First-principles data

a-HfO2 (6.7 OH/nm²), reaction [C5HF6O2]* + HfCl4 → Cl* + [C5HF6O2]HfCl3* at a full inhibitor layer of hexafluoroacetylacetone (enol) (bound by Hhfac + OH* → C5HO2F6* + H2O; 2.5 per nm²), in-plane cell area 1.19 nm² | ωB97M-V//r²SCAN+rVV10 (remark: not checked against measurements; in the adsorbed product the ligand only bridges to the surface; one patch of a glass that a learned potential made) | final-state energy with products adsorbed, relative to reactants at infinite separation -1.19 eV
clean TiN (100) facet, reaction RuCpEt(CO)2 → Ru(C5H5)Et(CO)* + CO* (RuCpEt(CO)2 = dicarbonyl(cyclopentadienyl)(ethyl)ruthenium) at a full inhibitor layer of butanethiol (bound by BuSH → C4H9S* + ½ H2; 5.6 per nm²), less one molecule per cell,, in-plane cell area 1.78 nm² | rev-vdW-DF2//r²SCAN+rVV10 (remark: not checked against measurements; a higher saddle may lie on the way; a spectator ligand has slipped on or left its metal; an unconfirmed saddle; its electronic state is in doubt; the inhibitors move aside, over an unknown barrier; the reference layer relaxed to a lower form) | Ea from the adsorbed state 3.19 eV